{"compound": "Ca2Pt3CuGa4", "space_group": "P-4m2", "system": "Ga_Pt^× (4-fold site), 30 atoms per supercell, pure elements as reference", "method": "PET-OMat-S (machine-learned potential)", "energy of formation [eV]": 1.16}
{"compound": "ZrSn2Se6", "space_group": "R-3", "system": "sheet, 2-layer", "method": "r²SCAN+D3(BJ)", "conduction band minimum below the vacuum level [eV]": 5.76}
{"compound": "KFeAgF6", "space_group": "C2", "system": "(100) face, 11.8 Å thick", "method": "r2SCAN", "highest spin moment of any atom [μ_B]": 4.056}
{"compound": "La2Pt3AuAl4", "space_group": "P-4m2", "system": "La_i^×, 40 atoms per supercell, pure elements as reference", "method": "r²SCAN+SOC", "remark": "doubtful: it includes the strain energy of another functional's geometry", "energy of formation [eV]": 1.90}
{"compound": "Mn3Sn", "system": "(10-10) film, about 9 Å thick, with Pt for the outermost Sn", "method": "PBEsol", "remark": "doubtful", "D(E) averaged from about 0.2 eV below to about 0.2 eV above EF [states/eV per atom]": 1.152, "DOS spin polarization near EF [%]": 7.02, "highest spin moment of any atom [μ_B]": 3.051}
{"compound": "Sc2NbB6", "space_group": "P6/mmm", "system": "Nb_Sc^×, 27 atoms per supercell, pure elements as reference", "method": "PET-MAD-S 1.6 (machine-learned potential)", "energy of formation [eV]": 0.37}
{"compound": "Ru3CoNiAl5", "space_group": "P4mm", "system": "(110) face, 8.3 Å thick", "method": "PBEsol", "D(E) averaged from about 0.2 eV below to about 0.2 eV above EF [states/eV per atom]": 0.821}
{"compound": "BaAgSi", "space_group": "Immm", "system": "neutral Si-on-Ag antisite, 24-atom cell, from the pure elements", "method": "HSE06", "remark": "doubtful: it includes the strain energy of another functional's geometry", "energy of formation [eV]": -0.53}
{"compound": "Sc3RuCo2Sn3", "space_group": "P-62m", "method": "PBEsol", "remark": "doubtful", "highest spin moment of any atom [μ_B]": 0.146}
{"compound": "Rb2PtH6", "space_group": "Fm-3m", "method": "PBEsol", "computed Eg [eV]": 3.92}
{"compound": "Pt2Cu3", "space_group": "P4_2/m", "method": "PBEsol", "D(E) averaged from about 0.2 eV below to about 0.2 eV above EF [states/eV per atom]": 0.574, "G_Hill [GPa]": 63.67, "Young's modulus (Voigt–Reuss–Hill average) [GPa]": 173.7, "second-order elastic constant C11 [GPa]": 277.5, "second-order elastic constant C12 [GPa]": 167.1, "second-order elastic constant C13 [GPa]": 185.7}
{"compound": "GdCoC", "space_group": "P4_2/mmc", "system": "B_C, sublattice concentration 1/8", "method": "PBEsol", "remark": "doubtful", "unit cell dimension a [Å]": 3.608, "c-axis length [Å]": 6.960, "doped-site bond distance d_avg, averaged over the 2 nearest neighbours [Å]": 1.844, "per-atom volume change ΔV/V0 [%]": 1.152}
{"compound": "TiNb2Ru3", "space_group": "P-3m1", "method": "PET-OMAD-S (machine-learned potential)", "volume per atom [A^3/atom]": 15.0}
{"compound": "Sr4Sb2O", "space_group": "I4mm", "method": "TM", "remark": "doubtful", "volume per atom [A^3/atom]": 30.2}
{"compound": "V2Ti2O7", "space_group": "P-1", "method": "HSE06", "unit cell dimension a [Å]": 5.072, "b [Å]": 5.232, "c-axis length [Å]": 5.311, "mass density [g/cm^3]": 3.874, "average distance from each atom to its closest neighbor [Å]": 1.806, "minimum interatomic distance [Å]": 1.759}
{"compound": "AgSn2TeSe3", "space_group": "R-3m", "method": "LDA", "D(E) averaged from about 0.4 eV below to about 0.4 eV above EF [states/eV per atom]": 0.420}
{"compound": "CsTlCdTiO4", "space_group": "I-4", "method": "LDA", "volume per atom [A^3/atom]": 17.9}
{"compound": "Ga6N3P2As", "space_group": "Pm", "system": "Cd_Ga (site 4 of 6), sublattice concentration 1/12", "method": "PBEsol", "ΔE_sub [eV]": 1.51}
{"compound": "InAl2GaBP5", "space_group": "Cm", "method": "PBEsol", "heat of formation [eV atom⁻¹]": -0.23}
{"compound": "CoAuAgSn2", "space_group": "P3m1", "system": "V_Co^×, 30 atoms per supercell", "method": "PBEsol", "D(E) averaged from about 0.4 eV below to about 0.4 eV above EF [states/eV per atom]": 0.498, "highest spin moment of any atom [μ_B]": 0.000}
{"compound": "spinel ZnGa2O4", "system": "Na_Zn, sublattice concentration 1/8", "method": "MACE-MPA-0 (machine-learned potential)", "ΔE_sub [eV]": 0.94}
{"compound": "CaPd4In2", "system": "(100) film, ≈12-Å-thick layer with the outermost Ca substituted by Sr, indices in the ordered crystal's lattice basis", "method": "HSEsol", "computed Eg [eV]": 0.00}
{"compound": "Rb2VMnF6", "space_group": "Fm-3m", "method": "LDA+U", "highest spin moment of any atom [μ_B]": 4.535}
{"compound": "ScNiGa2", "space_group": "Cmcm", "system": "(001) face, 12.8 Å thick", "method": "PBEsol", "surface energy per unit area [J m-2]": 1.91}